Computed values

According to r2SCAN, against HSE06's band edges, Cr incorporated on the Ge sublattice in BeGeAsP (#9) has an energy of the defect's acceptor level (E_VBM = 0) of 0.93 eV and a depth of the deepest CTL from the closest band edge of 0.45 eV.
At the HSE06 hybrid DFT level, Ag3BiTe4 (#121) shows a computed E_gap of 0.00 eV.
According to r2SCAN+rVV10, ThRu3Si2 (#191) has a density of 10.08 g/cm³, a decomposition energy (negative if stable) of 58 meV/atom, a cohesive energy of the solid of 6.78 eV atom⁻¹ and a DOS(E_F) of 0.52 per eV per atom.
According to r2SCAN meta-GGA, TlCu2TaS4 (#40) has a density of 5.65 g/cm³, a decomposition energy (negative if stable) of 0 meV/atom and a cohesive energy of the solid of 4.47 eV atom⁻¹.
At the the study of adsorption in HSE06+D4 (starting from r2SCAN's structures) level, a (110) slab of Nb21S8 (#87) shows an adsorption energy ΔE_H calculated with HSE06+D4 of -1.44 eV.
According to r2SCAN+rVV10, AgPbBiTe3 (#156) has a total magnetic moment per atom of 0.00 μB per atom.
At the r2SCAN+rVV10 level, AgIn2AsS2 (#119) shows an E_f of -0.46 eV atom⁻¹.
At the HSE06 hybrid DFT level, CaMg28Cr2SnO32 (Fmm2) (remark: the magnetic order is undecided) shows a maximum local magnetic moment of 3.10 μB, a saturation magnetic polarisation J_s of 0.15 T and an energy of the lowest non-ferromagnetic order relative to the ferromagnetic state of 1 meV per magnetic atom.
At the r2SCAN+rVV10 level, SrPdBi2 (#71) shows a density of 8.96 g/cm³, a decomposition energy (negative if stable) of 38 meV/atom, a cohesive energy of the solid of 3.49 eV atom⁻¹ and a DOS(E_F) of 0.45 per eV per atom.
At the r2SCAN meta-GGA level, a (121) slab of orthorhombic SrCeO3 shows an E_surf of 0.93 J/m2.
At the r2SCAN+rVV10 level, a (01-18) slab of Pb3SnTe4 (#166) shows an ionisation energy I at the semilocal level of 4.24 eV and a semilocal EA of 3.61 eV.
According to r2SCAN+U, Mn3WO6 (#146) has an E_f of -2.13 eV atom⁻¹.
According to r2SCAN meta-GGA, CsGdBeTe3 (#63) has a density of 5.20 g/cm³, a decomposition energy (negative if stable) of 22 meV/atom and a cohesive energy of the solid of 3.78 eV atom⁻¹.
According to r2SCAN meta-GGA, Er3Cu4Ge4 (#71) has an average energy of a set of vacancies of 1.77 eV.
According to r2SCAN+rVV10, alpha-As2Se3 has a shear modulus of 13 GPa and a Young modulus of 33 GPa. In the lab, As2Se3 (amorphous) shows a shear modulus of 8 GPa. In the lab, As2Se3 (amorphous, glass) shows a Young's modulus of 18.3 GPa.
According to r2SCAN+rVV10, SiPN3 (#4) has a total magnetic moment per atom of 0.00 μB per atom.
According to r2SCAN meta-GGA, Mg6Ni16Si7 (#225) has a bulk modulus B_0 of 166 GPa.
At the HSEsol level, GaGeSe (#166) shows a computed E_gap of 1.05 eV.
At the r2SCAN meta-GGA level, GaAl2Te3 (#12) shows a shear modulus of 10 GPa and a Young modulus of 24 GPa.
According to RPBE, BaPd5As2 (#71) (remark: on (110)) has a RPBE electric double-layer capacitance of 13.1 μF/cm² and a DFT-RPBE potential of zero charge (pzc) of -1.27 V.
At the r2SCAN meta-GGA level, Zr5Si2Te2 (Cmce) shows a shear modulus of 63 GPa and a Young modulus of 159 GPa.
At the DFT (PBEsol) level, a (211) slab of ZrNi4In (#216) (non-spin-polarized) shows an E_surf of 2.09 J/m2.
According to r2SCAN meta-GGA, Sr3GaN3 (#176) has a density of 4.64 g/cm³, a decomposition energy (negative if stable) of -30 meV/atom and a cohesive energy of the solid of 4.03 eV atom⁻¹. As measured, it has a density of 4.616 g/cm³ (hexagonal, 235 K, calculated from X-ray cell).
At the r2SCAN, against HSE06's band edges level, Mg incorporated on the Sc sublattice in perovskite LaScO3 shows a donor ionisation energy (E_C − E_D) of 5.29 eV, a depth of the deepest CTL from the closest band edge of 0.66 eV and an energy of the defect's acceptor level (E_VBM = 0) of 0.66 eV.
At the r2SCAN meta-GGA level, a neutral Pb vacancy in PbGeO3 (R-3) (Pb-rich) shows a defect formation energy of 4.88 eV.
At the r2SCAN+rVV10 level, Sr6Zn2O (P21/c) shows an elongation of the equilibrium morphology of 1.04, a Wulff shape flatness of 1.01, a surface area fraction of the dominant form on the equilibrium crystal shape of 18 %, a weighted surface energy of the Wulff shape of 0.559 J/m2, a formation energy ΔE_f for a 5 nm crystallite of -0.556 eV atom⁻¹ and a sphericity of the equilibrium crystal shape of 0.96.
According to r2SCAN+U, ordered Ba1.875Sr0.125CuO3 (#5) has an atomic volume of 16.9 Å3/atom.
At the r2SCAN meta-GGA level, a (110) slab of CoNi2 (#71) (remark: on (110), next to Co and Ni) shows an energy of dissociatively adsorbed NH3 with adjacent fragments, using the r²SCAN functional of -0.87 eV.
According to r2SCAN meta-GGA, Y2O2(O2) (#12) has an ε_elec from r2SCAN of 3.90.
According to DD-RSH-CAM with spin-orbit coupling, Hf3SiO8 (#215) has a computed E_gap of 7.22 eV.
At the r2SCAN meta-GGA level, V3Cr4 (#160) (non-spin-polarized) shows a shear modulus of 75.3 GPa and a Young modulus of 205 GPa.
According to r2SCAN meta-GGA, the (001) surface of Sc2MgHf (P4/mmm) has an O adsorption energy (r2SCAN) of -3.908 eV.